GW (G₀W₀@r2SCAN) run on MgTiRhIn (space group F-43m), cell parameters taken from MgTiRhAl finished: calculated band gap Eg = 1.1 eV